Simulation summary

With PBEsol, we obtain for a (110) slab of tetragonal NiCuAl₂ in P4/mmm, No. 123 (6.2 Å film) an average nearest-neighbour interatomic distance of 2.464 Å, a film thickness measured between the outermost atomic centers of 4.234 Å and a shortest interatomic distance d_min of 2.383 Å. Calculations on the (11-20) surface of anti-CdI2-type Ti2O in P-3m1 (4.5 Å film) with PBE yield an average nearest-neighbour interatomic distance of 1.989 Å, a film thickness measured between the outermost atomic centers of 2.819 Å and a shortest interatomic distance d_min of 1.935 Å. With PBEsol, we obtain for a (111) slab of Cu3Au-type Ag₃Au (7.0 Å film) an average nearest-neighbour interatomic distance of 2.858 Å, a film thickness measured between the outermost atomic centers of 4.677 Å and a shortest interatomic distance d_min of 2.851 Å. Calculations on a (010)-oriented slab of TiPtSi₂ (about 11 Å thick (on the ordered crystal's own axes), with Ge for the outermost Si) with PBEsol yield an average nearest-neighbour interatomic distance of 2.510 Å, a vertical height h between the lowest and highest atoms of 10.23 Å and a distance from a substituted site to the nearest host atom in the film of 2.609 Å. Calculations on a (001) slab of orthorhombic Hf₂TiC₃ in Immm, No. 71 (19.1 Å film) with PBEsol yield an average nearest-neighbour interatomic distance of 2.203 Å, a film thickness measured between the outermost atomic centers of 17.31 Å and a shortest interatomic distance d_min of 2.133 Å. Calculations on a (001) slab of rock salt sodium bromide in Fm3̄m, No. 225 (12.1 Å film) with PBE yield an average nearest-neighbour interatomic distance of 2.979 Å, a film thickness measured between the outermost atomic centers of 9.172 Å and a shortest interatomic distance d_min of 2.945 Å. With PBEsol, we obtain for a (001) slab of FeSi-type RhSn (7.7 Å film) an average nearest-neighbour interatomic distance of 2.632 Å, a film thickness measured between the outermost atomic centers of 6.078 Å and a shortest interatomic distance d_min of 2.602 Å. Calculations on a (001) film of KI (about 10 Å thick, with Na for the outermost K) with PBEsol yield an average nearest-neighbour interatomic distance of 3.280 Å, a vertical height h between the lowest and highest atoms of 6.812 Å and a distance from a substituted site to the nearest host atom in the film of 3.154 Å. With PBEsol, we obtain for a (001) slab of monoclinic LiAgF₄ in P2₁/c, No. 14 (8.1 Å film) an average nearest-neighbour interatomic distance of 1.855 Å, a film thickness measured between the outermost atomic centers of 7.281 Å and a shortest interatomic distance d_min of 1.788 Å. With r2SCAN, we obtain for a (001) slab of orthorhombic barium cerate in Pnma, No. 62 (6.2 Å film) an average nearest-neighbour interatomic distance of 2.239 Å, a film thickness measured between the outermost atomic centers of 4.905 Å and a shortest interatomic distance d_min of 2.035 Å. Calculations on the (110) surface of TiSnS4 in Imma (12.5 Å film) with PBEsol yield an average nearest-neighbour interatomic distance of 2.394 Å, a film thickness measured between the outermost atomic centers of 10.77 Å and a shortest interatomic distance d_min of 2.280 Å. Calculations on a (110) slab of zinc blende gallium arsenide in F4̄3m, No. 216 (10.2 Å film) with PBE yield an average nearest-neighbour interatomic distance of 2.482 Å, a film thickness measured between the outermost atomic centers of 8.627 Å and a shortest interatomic distance d_min of 2.463 Å. With r2SCAN, we obtain for a (110) slab of tetragonal MgTaN₂ in P4/mmm, No. 123 (10.9 Å film) an average nearest-neighbour interatomic distance of 2.112 Å, a film thickness measured between the outermost atomic centers of 8.855 Å and a shortest interatomic distance d_min of 2.043 Å. Calculations on a (111) slab of cubic Ti₃Sn in Pm3̄m, No. 221 (7.2 Å film) with PBE yield an average nearest-neighbour interatomic distance of 2.856 Å, a film thickness measured between the outermost atomic centers of 5.311 Å and a shortest interatomic distance d_min of 2.831 Å. With PBE, we obtain for the (010) surface of SnSi3CGe3 in Cm (7.6 Å film) an average nearest-neighbour interatomic distance of 2.187 Å, a film thickness measured between the outermost atomic centers of 6.806 Å and a shortest interatomic distance d_min of 1.803 Å. Calculations on the (100) surface of Li3GaAl2O6 in C2/m (13.0 Å film) with PBEsol yield an average nearest-neighbour interatomic distance of 1.900 Å, a film thickness measured between the outermost atomic centers of 11.61 Å and a shortest interatomic distance d_min of 1.692 Å. Calculations on a 2D slab of Ga₆TeS₂Se₃ with r2SCAN yield an average nearest-neighbour interatomic distance of 2.425 Å, a vertical height h between the lowest and highest atoms of 4.984 Å, an a of 6.511 Å, a mean nearest-neighbour (NN) distance of tellurium for a coordination number of 3 of 2.652 Å and a mean nearest-neighbour (NN) distance of sulfur for a coordination number of 3 of 2.349 Å. With PBEsol, we obtain for a (110) slab of tetragonal Ti₂AuCu in P4mm, No. 99 (4.5 Å film) an average nearest-neighbour interatomic distance of 2.540 Å, a film thickness measured between the outermost atomic centers of 2.383 Å and a shortest interatomic distance d_min of 2.472 Å. With PBEsol, we obtain for a (100) slab of monoclinic HfTiGe₂Si₂ in C2, No. 5 (8.7 Å film) an average nearest-neighbour interatomic distance of 2.584 Å, a film thickness measured between the outermost atomic centers of 6.661 Å and a shortest interatomic distance d_min of 2.552 Å. With PBEsol, we obtain for the (100) surface of Ru5Rh in C2/m (6.5 Å film) an average nearest-neighbour interatomic distance of 2.604 Å, a film thickness measured between the outermost atomic centers of 4.244 Å and a shortest interatomic distance d_min of 2.599 Å. Calculations on a (110) slab of anatase-type zirconia (5.7 Å film) with PBEsol yield an average nearest-neighbour interatomic distance of 1.954 Å, a film thickness measured between the outermost atomic centers of 4.577 Å and a shortest interatomic distance d_min of 1.930 Å. With PBE, we obtain for the (100) surface of Na2Au3 in Immm (9.5 Å film) an average nearest-neighbour interatomic distance of 2.842 Å, a film thickness measured between the outermost atomic centers of 7.151 Å and a shortest interatomic distance d_min of 2.675 Å. Calculations on a (001) slab of rutile-type iridium oxide (4.7 Å film) with PBEsol yield an average nearest-neighbour interatomic distance of 1.905 Å, a film thickness measured between the outermost atomic centers of 3.099 Å and a shortest interatomic distance d_min of 1.879 Å. With PBEsol, we obtain for a (010)-oriented slab of tantalum pentoxide (Ta₂O₅) (about 13 Å thick, with Se for the outermost O) (remark: doubtful: the cell's symmetry or starting geometry may have kept it from a lower structure) an average nearest-neighbour interatomic distance of 2.108 Å, a vertical height h between the lowest and highest atoms of 13.70 Å and a distance from a substituted site to the nearest host atom in the film of 2.558 Å.